Simulation summary

## Tl2HgInO4 in P4/mmm
r2SCAN results
formation energy from the elements: -0.57 eV atom⁻¹

## InAsF6 in R-3, No. 148
r²SCAN+rVV10 results
formation energy from the elements: -2.29 eV atom⁻¹